Simulation summary

Fe3 Ni2 Rh3 (No. 71) was studied in DFT-r2SCAN, where its resistivity times mean free path along worst axis equals 17.7 ×10⁻¹⁶ Ω m² and its spin polarisation of current equals 85 %.